First-principles data

## Ga6AlPSb6 in Imm2
DFT-LDA results
remark: doubtful: it includes the strain energy of another functional's geometry
formation enthalpy: -0.2 eV atom⁻¹

## TaCo4Au in F-43m
TM results
remark: doubtful
formation enthalpy: -0.1 eV atom⁻¹

## Fe3Pd4 in C2/m
BEEF-vdW results
formation enthalpy: 0.0 eV atom⁻¹

## Y4AuAsSe2 in P2/m
HSE results
remark: doubtful: it includes the strain energy of another functional's geometry
formation enthalpy: -1.7 eV atom⁻¹

## IrSn2 in C2/m
GGA-PBEsol results
formation enthalpy: -0.3 eV atom⁻¹

## SrLa2Se2F4 in I4/mmm
SevenNet-0+D3(BJ) (machine-learned potential) results
formation enthalpy: -3.4 eV atom⁻¹

## YRu3Ni2 in P6/mmm
RPA@PBEsol results
remark: doubtful: it includes the strain energy of another functional's geometry
formation enthalpy: -0.1 eV atom⁻¹

## HfGeO4 in Pmmn
GGA-PBEsol results
formation enthalpy: -2.5 eV atom⁻¹

## Ce2MoO6 in I-42m
HSE results
remark: doubtful: it includes the strain energy of another functional's geometry
formation enthalpy: -3.1 eV atom⁻¹

## MgAu4P2 in P42/mnm
r²SCAN results
formation enthalpy: -0.1 eV atom⁻¹

## ordered LiBa0.5Sr0.25Ca0.25Bi in C2/m
SevenNet-0 (machine-learned potential) results
formation enthalpy: -0.8 eV atom⁻¹

## YInPbCl6 in P312
SevenNet-0 (machine-learned potential) results
formation enthalpy: -1.7 eV atom⁻¹

## Sc4CoPt2Pd in R-3m
mBEEF results
formation enthalpy: -1.0 eV atom⁻¹

## Ti5Fe3 in Cmmm
r²SCAN results
formation enthalpy: 0.0 eV atom⁻¹

## ordered In0.8Al0.2P0.2Sb0.8 in R3m
PET-OMat-S (machine-learned potential) results
formation enthalpy: -0.1 eV atom⁻¹

## Ga3AlNSb3 in R3m
r²SCAN results
formation enthalpy: 0.0 eV atom⁻¹

## VIr4Ni3 in I4/mmm
r²SCAN results
formation enthalpy: -0.2 eV atom⁻¹

## SrMg5Pb2O in Cm
HSE results
formation enthalpy: -0.6 eV atom⁻¹

## ordered MgSb0.5As1.5 in Cmc2_1
r²SCAN results
formation enthalpy: -0.3 eV atom⁻¹

## ZrGe2 in P4/nmm
GGA-PBEsol results
formation enthalpy: -0.5 eV atom⁻¹

## Fe4IrAl5 in P4/mmm
MS-B86bl results
remark: doubtful: it includes the strain energy of another functional's geometry
formation enthalpy: -0.4 eV atom⁻¹

## La6As2P3Te in C2/m
HSE results
formation enthalpy: -1.8 eV atom⁻¹

## TiOF2 in P4/mmm
MS0 results
formation enthalpy: -3.3 eV atom⁻¹

## V5AuC2 in Immm
r²SCAN+SOC results
remark: doubtful: it includes the strain energy of another functional's geometry
formation enthalpy: -0.4 eV atom⁻¹